Computed values

- VSe2, Nb substituting for V in a sheet, under +1.5% of biaxial strain in its plane, 25% Nb: PBEsol (remark: not the ground state) WF 5.02 eV
- Bi2Te3-type indium sesquitelluride, atomically thin sheet, 2 layers: PBE+D3(BJ) nearest-neighbor distance averaged over all atoms 2.935 Å, thickness between the outermost atoms 16.31 Å, mean interlayer distance 9.399 Å